Simulation summary

compound; symmetry; system; functional; density of states within about 0.4 eV of the Fermi level [states/eV per atom]
Zr4CN3; R-3m; O substituting for N (site 2 of 2), 16.7% O; AM05; 0.320
Ga; R-3m; -; r2SCAN; 0.228
HfZrMo4; F-43m; -; LDA (VWN); 0.617
LaRhAs; I41md; arsenic-site silicon, with 25% silicon; revTPSS; 0.581